When Mg3Zn2CdTe6 in P31m, no. 157 is calculated with MACE-MPA-0 (machine-learned potential), the E_form is -0.7 eV/atom.
We ran rSCAN on hexagonal diamond Sn (0001) in P63/mmc, no. 194 (11.3 Å film, hydrogen-capped) (remark: doubtful: it includes the strain energy of another functional's geometry) and found that its surface energy referenced to the bulk and molecular H2 is 0.369 J m-2.
When Re-site Fe in hexagonal ReB2 (1 in 8) is calculated with BLYP, the average DOS within approximately ±0.4 eV of the Fermi level is 0.233 states/eV per atom.
We ran GGA-PBE on Ta-site Ti (site 1 of 2) in ordered Na0.5Li0.5TaO3 in R3, no. 146 (1 in 8) and found that its a is 5.391 Å, its c lattice constant is 13.88 Å, its average distance from the dopant site to its 6 nearest neighbors is 1.990 Å and its atomic volume change ΔΩ/Ω0 is -0.318 %.
When ZrSnGeSi3N8 in Pm, no. 6 is calculated with r²SCAN+rVV10, the atomic volume is 12 Å3/atom.
When Mo substituting for Nb in HfTaNbC3 in I4mm (1 in 5) is calculated with MACE-MPA-0 (machine-learned potential), the substitutional energy is 1.1 eV.
We ran r²SCAN+rVV10 on a two-dimensional crystal of BiSbTe3 in R3m, no. 160 (2 layers) (remark: doubtful) and found that its ionisation energy is 5.1 eV.
We ran r²SCAN+D3(BJ) on In5GaSe6 in Cm, no. 8 and found that its conduction-band effective mass is 0.12 m0.